Computed values

r2SCAN+D3(BJ) run on Ga₂Al₃InN₆ in Cm, #8 (remark: doubtful: it includes the strain energy of another functional's geometry) finished: energy of mixing from InGa5N6 and InAl5N6 in the Cm structure = 1.250 meV/atom